Calculated properties

- CoSi [P213], antisite disorder, long-range order parameter 0.90, where 1 is ordered and 0 random, begun with parallel moments: DFT (PBEsol) root mean square deviation (RMSD) of atomic positions from the lattice sites 0.14 angstrom, largest principal lattice strain in any cell vs. the perfect crystal at the same volume (±2 points) 0.6 %
- atomic H adsorbed on Ir(211) precovered with 1.6 hfac per nm², 1.82 nm² cell, hfac: hexafluoroacetylacetonate: rev-vdW-DF2 smallest bond length between H of the adsorbate and Ir of the surface 1.80 angstrom
- TiN(111) with one monolayer of O continuing the lattice at the next N sites, every third O carrying H, gain peak (mostly the umbrella of CH3 bonded to Si) in the infrared difference spectrum (after less before, reacting groups only, field normal to the surface, 20 cm-1 line width) of the step O-H* + SiMe3(NMe2) → O-SiMe3* + HNMe2, lateral cell size 0.9 nm²: r2SCAN+rVV10 (remark: such values missed their lab check in r2SCAN+rVV10; an idealized termination; the product may have lower forms) harmonic normal-mode frequency 1266 cm⁻¹
- a-InGaZnO (In:Ga:Zn = 2:1:1), O atom (neighbours Ga at 1.84 Å (which has 4 O), Ga at 1.90 Å (4 O), In at 2.14 Å (5 O); 2.1 Å from the defect) at an O vacancy (charge +2; the missing O was bonded to 1 In, 2 Ga and 1 Zn; nearest metals In at 1.9 Å, Ga at 2.2 Å, Zn at 2.2 Å, Ga at 2.3 Å and Zn at 2.9 Å), broadened by 1 eV, energy scale aligned to the experimental peak of ZnO: r2SCAN with a full core hole (remark: not checked against measurements; a learned potential made the glass) oxygen K-edge photoabsorption cross section at peak 1 of 4 0.82 Mb, O K-edge XAS peak cross-section (peak 2 of 4) 0.91 Mb, photoabsorption cross-section σ at the 3rd of 4 O K-edge peaks 1.04 Mb, O K-edge absorption cross section at the 4th of 4 peaks 0.44 Mb
- RuSi [Pm-3m], dissolved In, rich limits set by the pure elements or spontaneous vacancies, ignoring other compounds: optB86b-vdW on r2SCAN geometries (remark: the same calculation in r2SCAN missed its lab check; may not be converged with the cell's size; this route is in doubt) equilibrium activation energy Q for diffusion via Ru vacancies in the Ru-rich limit, measured from its lowest-energy site 7.40 eV, equilibrium activation energy Q for diffusion via Ru vacancies in the Si-rich limit, measured from its lowest-energy site 5.59 eV
- α-Al2O3(0001) hydroxylated to 15.3 bridging OH/nm², reaction O-H* + Al2Cl6 → O-Al2Cl5* + HCl (first ligand exchange), periodic cell with a 1.37 nm² cross section: RPBE//r2SCAN+rVV10 (remark: r2SCAN+rVV10 missed its lab check on barriers; a barrierless path may exist; a higher saddle may lie on the way) E(TS) − E(adsorbed reactants) 1.06 eV, TS energy relative to isolated reactants -0.25 eV
- diamond (C), boron–vacancy pair, total spin moment of 2 μB in the -1 charge state and 1 μB in the -2 charge state: HSE06 hybrid DFT (remark: the pair isn't bound at some charges; from an extrapolated curve; such barriers missed their lab check, and real ones can be far lower) classical thermal barrier for electron capture from the 1D configuration-coordinate model, starting charge state -1 1.33 eV
- TiSi [Pnma], Os on Si's site: RPBE on r2SCAN geometries (remark: not checked against measurements) solution energy of Os relative to bulk Os and bulk Si 1.63 eV
- sixfold-coordinated site on GaF3(01-12), top Ga atom (originally bonded to 6 F) carrying 2 C2H5 (the surface has 2 F fewer), lateral cell area of 2.01 nm²: r2SCAN+rVV10 (remark: a state may be metastable) atomic charge of Ga from Bader analysis 1.47 e, total Bader charge on the ligands -0.59 e, displacement of the Ga atom away from the surface 2.85 angstrom, shortest Ga–surface bond length 2.03 angstrom, number of remaining Ga–surface bonds 2
- nitrogen vacancy with an added oxygen atom near the interface of Si3N4 deposited on the polar faces of Al0.25Ga0.75N, a-Si3N4/Al0.25Ga0.75N(000-1) N-face, interface 2, 1.4 Å into the a-Si3N4: HISS (remark: one site in one model; not checked against measurements) O binding energy at fixed charge state q = +1 (free-atom reference, positive = bound) 7.79 eV, O binding energy at fixed charge state q = 0 (free-atom reference, positive = bound) 7.46 eV, O binding energy at fixed charge state q = -1 (free-atom reference, positive = bound) 7.34 eV, energy gain upon attaching an isolated oxygen atom with the electron chemical potential at the VBM of Al0.25Ga0.75N 7.79 eV, binding energy with respect to free atomic oxygen for a mid-gap Fermi level in Al0.25Ga0.75N (positive means favourable) 7.79 eV, energy cost of removing the bound O as a free atom with EF at the conduction band edge of Al0.25Ga0.75N 7.34 eV
- amorphous AlF3, ligand transfer F* + Hacac → acac* + HF, which hands acac to a top Al atom (originally bonded to 5 F), 1.39 nm² cell: HSE06-D3(BJ)//r2SCAN+rVV10 (remark: r2SCAN+rVV10 missed its lab check on barriers; a higher saddle may lie on the way; a lower path may exist; one site of one small amorphous model; the barrier may be largely the molecule's release from another site) forward activation barrier starting from the adsorbed reactant 1.55 eV, transition state energy with respect to the separated reactants -0.53 eV, reverse reaction barrier with the products still adsorbed 0.57 eV
- W vacancy near the interface of a-HfO2 on single-layer WS2, 3.1 Å into the monolayer WS2 from interface 2, at a site bonded to 6 S, Fermi level at the VBM of monolayer WS2, against bcc W: HISS (remark: one site in one model; a hybrid's energy for a metal is a doubtful reference; not checked against measurements) defect formation energy E_f for q = 0 7.76 eV
- diamond-cubic Ge [Fd-3m, no. 227], substitutional bismuth dopant neighboring a substitutional aluminum dopant, at the measured lattice, charge 0, C3v symmetry, local vibrational mode: the 2nd highest of 2, mainly a stretch of Bi-Al: DFT (PBEsol) ω_harm (64-site cell, 1 k-point) 293 cm⁻¹
- a-InGaZnO (In:Ga:Zn = 10:1:1), O atom (of a hydroxyl; neighbours In at 2.17 Å (which has 6 O), In at 2.27 Å (5 O), Zn at 2.34 Å (5 O); H at 0.986 Å; 0.99 Å from the defect) at interstitial H (charge -1; as a hydroxyl; nearest metals Ga at 2.4 Å, In at 2.6 Å, In at 2.7 Å, In at 2.7 Å and In at 3.2 Å): LAK on r2SCAN geometries (remark: such values missed their lab check; a learned potential made the glass; metals trap two of the electrons, and in HSE06 such forms are almost never as stable as charge +1; includes a lasting rearrangement of the glass) oxygen-17 quadrupolar coupling C_Q -5.54 MHz, electric field gradient asymmetry parameter 0.14
- clean RuAl(110), ordered monolayer of the amine C8H19N (R-NH2 → RNH2*, R = octyl), 3.19 molecules per square nanometre, with 2 in the computational cell: rev-vdW-DF2 (remark: r2SCAN+rVV10's magnetism here may be an artefact) no. of gauche bonds in tails 0 per cell, mean count of surface attachment bonds 1 per molecule, average distance from the adsorbate's N to the surface Ru atoms it is bonded to 2.24 angstrom
- clean Cu(110) surface, surface Cu atom (bonded to 7 Cu, and to Zn of the adsorbate; level with the adsorbate-free surface's top heavy atom; one of 4 alike) beside the adsorbed product of the step ZnEt2 → ZnEt* + Et*, adsorption density 0.93 nm⁻²: r2SCAN ΔSCF on r2SCAN+rVV10 geometries (remark: its lab check passed, but had no case like this; the product may have lower forms) Cu 2p3/2 core-level binding energy relative to EF (calibrated against one experimental peak) 932.54 eV, Cu 2p3/2 chemical shift referenced to the substrate's own Cu 2p3/2 line -0.26 eV, Cu 2p3/2 initial-state shift vs. the substrate line -0.49 eV, relaxation contribution to the Cu 2p3/2 chemical shift with respect to the substrate peak 0.23 eV